Calculated properties

Q: What does r2SCAN+rVV10 give for orthorhombic WCrCN [Pmm2, orthorhombic] (remark: doubtful: it includes the strain energy of another functional's geometry)?
A: The formation energy is -0.29 eV/atom.

Task: estimate the LAK result for rock-salt magnesium selenide (remark: doubtful: it includes the strain energy of another functional's geometry).
Answer: formation energy -1.32 eV/atom
When it is measured, the formation enthalpy is -272 kJ/mol (NaCl type (B1), 298 K).

Q: What does PET-OMat-S+D3(BJ) (machine-learned potential) give for a free-standing 2D crystal of orthorhombic chromium(II) iodide (1-layer slab)?
A: The formation energy is -0.53 eV/atom.

Task: estimate the PET-MAD-S 1.6 (machine-learned potential) result for rhombohedral Hg5Se2Te3 [R3m, rhombohedral].
Answer: formation energy -0.22 eV/atom

Q: What does PET-OMat-S (machine-learned potential) give for a free-standing 2D crystal of trigonal zirconium ditelluride (ZrTe2) [P-3m1, trigonal] (1-layer slab) (remark: doubtful: it includes the strain energy of another functional's geometry)?
A: The formation energy is -0.89 eV/atom.

Task: estimate the r2SCAN+D3(BJ) result for monoclinic Sb2SSeTe [Pm, monoclinic] (remark: doubtful: it includes the strain energy of another functional's geometry).
Answer: formation energy -0.20 eV/atom

Q: What does SevenNet-0 (machine-learned potential) give for trigonal TiWN2 [P-3m1, trigonal]?
A: The formation energy is -1.00 eV/atom.

Q: What does PBE give for orthorhombic Nb2VTiO8 [C222, orthorhombic] (remark: doubtful: it includes the strain energy of another functional's geometry)?
A: The formation energy is -2.63 eV/atom.

Q: What does PBE give for triclinic Li6Sb2Se3S3 [P1, triclinic]?
A: The formation energy is -0.92 eV/atom.

Q: What does PBEsol give for monoclinic Al6NbTa [C2/m, monoclinic]?
A: The formation energy is -0.38 eV/atom.

Q: What does PBE+D4 give for orthorhombic Ga2InP2As [Imm2, orthorhombic] (remark: doubtful: it includes the strain energy of another functional's geometry)?
A: The formation energy is -0.31 eV/atom.

Task: estimate the PBE result for zinc-blende boron phosphide [F-43m, cubic] (remark: doubtful: it includes the strain energy of another functional's geometry).
Answer: formation energy -0.43 eV/atom
Measurements on BP (F-43m) find a formation enthalpy of -29 kcal/mol (cubic, 295 K, from violet phosphorus).

Q: What does PET-MAD-S 1.6 (machine-learned potential) give for monoclinic ReMoS4 [C2/m, monoclinic] (remark: doubtful: it includes the strain energy of another functional's geometry)?
A: The formation energy is -0.70 eV/atom.

Q: What does LDA give for a sheet of SnO [Pmn21] (1 layer) (remark: doubtful: it includes the strain energy of another functional's geometry)?
A: The formation energy is -1.31 eV/atom.

Task: estimate the LDA result for monoclinic WNbS2Se2 [Cm, monoclinic] (remark: doubtful: it includes the strain energy of another functional's geometry).
Answer: formation energy -0.95 eV/atom

Q: What does r2SCAN give for cubic Ga3InSb4 [P-43m, cubic]?
A: The formation energy is -0.22 eV/atom.

Task: estimate the PBEsol result for orthorhombic SnOsS [Pmn21, orthorhombic].
Answer: formation energy -0.23 eV/atom

Task: estimate the PET-OMat-S (machine-learned potential) result for tetragonal ThGeSe [I4/mmm, tetragonal].
Answer: formation energy -1.30 eV/atom

Task: estimate the WC result for cubic Cd3ZnS4 [P-43m, cubic] (remark: doubtful: it includes the strain energy of another functional's geometry).
Answer: formation energy -0.66 eV/atom

Task: estimate the MACE-MPA-0+D3(BJ) (machine-learned potential) result for a free-standing 2D crystal of monoclinic Bi2Sb2S3Te3 [C2/m, monoclinic] (1-layer slab).
Answer: formation energy -0.21 eV/atom

Q: What does PBE give for Zr3NbB8 [P6/mmm]?
A: The formation energy is -0.95 eV/atom.

Task: estimate the PBE result for tetragonal MoW3O12 [P4, tetragonal] (remark: doubtful: it includes the strain energy of another functional's geometry).
Answer: formation energy -2.13 eV/atom

Q: What does r2SCAN give for TaAs2 [C2/m]?
A: The formation energy is -0.54 eV/atom.

Q: What does r2SCAN+rVV10 give for orthorhombic ZnMg3O4 [Cmmm, orthorhombic] (remark: doubtful: it includes the strain energy of another functional's geometry)?
A: The formation energy is -2.72 eV/atom.